Calculated properties

Mg3MnBr8 (magnesium manganese bromide) (R-3m, #166)
functional: r2SCAN+U+rVV10 shifted to the HSE06 gap
long-wavelength refractive index: 1.85
high-frequency dielectric constant: 3.43
real part of the complex refractive index at 589 nm: 1.89
birefringence in the long-wavelength limit: 0.030
birefringence (λ = 589 nm): 0.033
reciprocal dispersive power: 37